PET-MAD-S 1.6 (machine-learned potential) predicts that the (100) Ba1 Li2 Si1 Te4 surface (I-42m, No. 121) (d_slab = 15.0 Å) has an E_surf of 0.30 J m-2.
vdW-DF-C09 predicts that the (10-10) Al1 Ir1 La1 surface (P-62m, No. 189) (d_slab = 18.3 Å) (remark: doubtful: it includes the strain energy of another functional's geometry) has an E_surf of 1.60 J m-2.